First-principles data

In4AlP4Sb [Imm2]
functional: LDA
remark: doubtful: the gap is so narrow that the bands may be inverted
m$_h$* (harmonic average over directions): 0.079 m_e

CaTiSeO$_6$ [P312]
functional: HSE06
remark: doubtful
m$_h$* (harmonic average over directions): 5.246 m_e

CO$_2$ [Pa$\bar{3}$], at 1 gigapascals
functional: LDA
m$_h$* (harmonic average over directions): 4.445 m_e

PbTiAs$_2$O$_8$ [C2/m], +4.5% biaxial strain parallel to (010), zero out-of-plane strain
functional: MGGAC
remark: doubtful
m$_h$* (harmonic average over directions): 2.548 m_e

ordered Sn$_{1.5}$SiGe$_{0.5}$N$_4$ [Cm]
functional: r2SCAN
m$_h$* (harmonic average over directions): 0.707 m_e

21R-SiC
functional: GFN1-xTB (tight binding)
remark: doubtful: the result may have an error that comes from the set-up or the analysis
m$_h$* (harmonic average over directions): 0.921 m_e
experiment: SiC (phase not stated): hole mass 1 m_e (mean value)

LiBeP (lithium beryllium phosphide) [P6$_3$/mmc]
functional: PBEsol
m$_h$* (harmonic average over directions): 0.464 m_e

KLaHf2O6 [Amm2]
functional: BLYP
m$_h$* (harmonic average over directions): 1.394 m_e

La$_2$YBiO$_4$Te$_2$ [Amm2]
functional: r2SCAN
m$_h$* (harmonic average over directions): 0.594 m_e
Voigt–Reuss–Hill shear modulus: 31.02 GPa
aggregate Young's modulus Y (VRH): 81.85 GPa
Poisson's ratio (Voigt–Reuss–Hill average): 0.320
aggregate compressional wave velocity V$_P$: 4.071 km s⁻¹

Be$_3$HgS$_4$ (beryllium mercury sulfide) [P$\bar{4}$3m]
functional: HLE17
m$_h$* (harmonic average over directions): 0.565 m_e

ordered Ba$_{0.25}$Sr$_{0.75}$Se$_{0.25}$Te$_{0.75}$ [Amm2], +2% biaxial strain parallel to (010), zero out-of-plane strain
functional: GLLB-SC
m$_h$* (harmonic average over directions): 0.493 m_e

YAl2CNO [R-3m]
functional: PBEsol
remark: doubtful: the gap is so narrow that the bands may be inverted
m$_h$* (harmonic average over directions): 0.449 m_e

C8H4N2 [P21/c], at 3 GPa
functional: rVV10
m$_h$* (harmonic average over directions): 1.212 m_e

C$_2$H$_8$N$_2$ [P2$_1$/c], at 1 gigapascals
functional: HSE06+D3
remark: doubtful: two programs disagree under rVV10
m$_h$* (harmonic average over directions): 1.178 m_e

RbBaCl$_3$ (rubidium barium chloride) [R$\bar{3}$]
functional: mBEEF
remark: doubtful
m$_h$* (harmonic average over directions): 5.371 m_e

Ga2Se3 [P61], +1% biaxial strain in the (10-10) plane, other dimensions held
functional: PBEsol
m$_h$* (harmonic average over directions): 0.430 m_e
total energy per atom referenced to zero strain: 1.016 meV/atom
⟨σ$_∥$⟩ (tension positive): 0.846 GPa

Na$_3$PSe$_4$ [Pmn2$_1$]
functional: PBEsol
m$_h$* (harmonic average over directions): 1.867 m_e

MnTiF$_6$ (manganese titanium fluoride) [Fm$\bar{3}$m]
functional: PBEsol
remark: doubtful
m$_h$* (harmonic average over directions): 1.393 m_e

C$_2$H$_4$O$_2$SSe [Pc], at 6 gigapascals
functional: r²SCAN+D3(BJ)
m$_h$* (harmonic average over directions): 1.144 m_e

ordered Cd$_{0.375}$Zn$_{0.625}$S$_{0.75}$Te$_{0.25}$ [P3m1]
functional: r²SCAN+D3(BJ)-ATM
m$_h$* (harmonic average over directions): 0.338 m_e

PbAg2C2O6 [P-3]
functional: LDA
m$_h$* (harmonic average over directions): 3.649 m_e

SrAu$_2$GeS$_2$Se$_2$ [P2$_1$2$_1$2], P21212 atomic arrangement with 54% mixed pairs
functional: PBEsol
m$_h$* (harmonic average over directions): 0.469 m_e

foordite (SnNb$_2$O$_6$), uniaxial strain ε = -3.6% along [100]
functional: PBEsol
m$_h$* (harmonic average over directions): 0.793 m_e
total energy per atom referenced to zero strain: 7.323 meV/atom
tension-positive uniaxial stress: -4.795 GPa

C$_4$H$_{20}$B$_4$Cl$_2$N$_2$O$_6$ [P$\bar{1}$], uniaxial strain ε = +0.8% along [010]
functional: r²SCAN+D3(BJ)
remark: doubtful
m$_h$* (harmonic average over directions): 7.271 m_e

Mg$_2$Ta$_2$O$_7$ (magnesium tantalum oxide) [C2/m]
functional: PBEsol
m$_h$* (harmonic average over directions): 1.586 m_e

high-temperature hexagonal BaAl$_2$O$_4$, +2.4% (0001) biaxial strain
functional: PBEsol
remark: doubtful
m$_h$* (harmonic average over directions): 2.675 m_e

SiBr4 [I-43m], at 1 GPa
functional: r²SCAN+D3(BJ)
m$_h$* (harmonic average over directions): 1.260 m_e

Ag$_2$MgZrSeS$_3$ [Pm]
functional: PBEsol
remark: doubtful
m$_h$* (harmonic average over directions): 0.450 m_e

ordered Hg$_{0.2}$Zn$_{0.8}$Se$_{0.2}$Te$_{0.8}$ [Cm]
functional: GLLB-SC
m$_h$* (harmonic average over directions): 0.418 m_e

LiCa$_2$AgCl$_6$ (lithium calcium silver chloride) [R3], +2% biaxial strain parallel to (0001), zero out-of-plane strain
functional: rSCAN
m$_h$* (harmonic average over directions): 3.328 m_e

ZrMo$_2$O$_8$ (zirconium molybdenum oxide) [C2/m]
functional: r²SCAN+D3(BJ)
m$_h$* (harmonic average over directions): 2.249 m_e

NaSnF$_2$Br [P2$_1$/m]
functional: TM
remark: doubtful
m$_h$* (harmonic average over directions): 1.397 m_e